First-principles data

Ti5Cu3 [P4/mmm], neutral Cu vacancy (site 1 of 2), 32-atom cell, Cu-rich; PBEsol; formation energy: 1.46 eV
MnPd2Au3Ni6 [Pmm2]; MACE-MPA-0 (machine-learned potential); bulk modulus: 156 GPa